We ran GAM on Mg2BaO3 in #71 and found that its E_form is -2.20 eV atom⁻¹.
When GaBr2I in #2 is calculated with r2SCAN+D3(BJ), the E_form is -1.03 eV atom⁻¹.
When Zn2Rh3Ta in #123 is calculated with vdW-DF-C09 (remark: doubtful: it includes the strain energy of another functional's geometry), the E_form is -0.56 eV atom⁻¹.
When MoAlSiN in #186 is calculated with SCAN+rVV10, the E_form is -0.09 eV atom⁻¹.
We ran HSE06 hybrid DFT on IrPS in P213 and found that its E_form is -0.95 eV atom⁻¹.
We ran OFR2 on NaGeH in #11 and found that its E_form is -0.14 eV atom⁻¹.
We ran BEEF-vdW on Al8Pt3Ni in #221 and found that its E_form is -0.72 eV atom⁻¹.
When TaW2Si6 in #69 is calculated with optB88-vdW (remark: doubtful: it includes the strain energy of another functional's geometry), the E_form is -0.20 eV atom⁻¹.
When ScNi4Ag in F-43m is calculated with OFR2, the E_form is -0.31 eV atom⁻¹.
We ran BEEF-vdW on CuLa2 in #58 and found that its E_form is 0.06 eV atom⁻¹.
When Ir4TiSc3 in #123 is calculated with GGA-PBEsol, the E_form is -0.95 eV atom⁻¹.
We ran MACE-MPA-0 (machine-learned potential) on RhTiP in #189 and found that its E_form is -1.10 eV atom⁻¹.